Calculated properties

## monoclinic hafnia, hydrogen on the oxygen site (H_O), H relaxed away from the three-coordinate oxygen site, -1 charge state
PBEsol results
remark: rough, as an atom is too loosely held to be harmonic
k_stretch(H–O) for the 4th closest O to H among those adjacent to it or to its initial site: 0.7 eV/Å²